First-principles data

compound	system	theory	remark	¹⁷O C<sub>Q</sub> [MHz]	Voronoi spin population of the atom [electrons]
alpha-quartz SiO<sub>2</sub>	phosphorus–boron complex (PSi–BSi), charge -1, spin 1/2, about C1 symmetry, nucleus: O with 1 B at 1.49 Å and 1 P at 1.60 Å, 1.6 Å from the atom with the most spin	r²SCAN on HSE06 geometries	this charge is never the stable one	-6.52	0.189